interstitial C at the Σ3 (112)[1-10] symmetric tilt grain boundary in L12 Al3Sc, solute in its most stable interstitial site, area per solute 1.64 nm² by r2SCAN (remark: not checked against measurements) → energy change on segregation from an interstitial site in bulk Al3Sc (negative if energetically favourable) -0.79 eV